| Compound | Space group | System | Method | Electron work function [eV] |
|---|---|---|---|---|
| Sr5Mg4Zn intermetallic | P4/mmm | (101) slab, film thickness 8.0 Å | HSE06 | 2.86 |
| BaSr2Ca4 intermetallic | P3m1 | (11-20) slab, film thickness 8.0 Å | AM05 | 1.06 |
| LuFe4Ge2 | - | (100) film, about 10 Å thick | PBEsol | 4.59 |
| barium iron rhodium arsenide (BaFeRhAs2) | I-4m2 | (100) slab, film thickness 6.0 Å | mTASK | 2.74 |